DFT results

Ra₄In₆O₁₃ (radium indium oxide) in #45 was studied in a search for surface states (r²SCAN), where its theoretical energy depth to which empty surface states extend into the bandgap equals 0.00 eV, its theoretical in-gap extent of occupied surface states above the bulk VBM equals 0.06 eV and its theoretical total extent of surface states into the band gap equals 0.06 eV.

Sn₆GeO₈ in #216 was studied in a search for surface states (r²SCAN) (remark: a learned potential puts a cut that couldn't be used 0.30 J/m² lower), where its theoretical energy depth to which empty surface states extend into the bandgap equals 0.04 eV, its theoretical in-gap extent of occupied surface states above the bulk VBM equals 0.04 eV and its theoretical total extent of surface states into the band gap equals 0.08 eV.

Within a search for surface states (r²SCAN), SrGaGeH in P3m1 is found to have a theoretical energy depth to which empty surface states extend into the bandgap of 0.22 eV, a theoretical in-gap extent of occupied surface states above the bulk VBM of 0.00 eV and a theoretical total extent of surface states into the band gap of 0.22 eV.

Tl₂CdSnTe₄ (thallium cadmium tin telluride) in #121 was studied in a search for surface states (r²SCAN+rVV10) (remark: may differ on a face or cut of like energy; a narrow gap among heavy atoms, without spin-orbit coupling), where its theoretical energy depth to which empty surface states extend into the bandgap equals 0.00 eV, its theoretical in-gap extent of occupied surface states above the bulk VBM equals 0.00 eV and its theoretical total extent of surface states into the band gap equals 0.00 eV.